Simulation summary

We ran r²SCAN+rVV10 on tetragonal Sn6CuZnO8 (I4mm) (remark: doubtful: it includes the strain energy of another functional's geometry) and found that its E_mix (ref. CuSn3O4 and ZnSn3O4, both P4mm) is 1.082 meV/atom.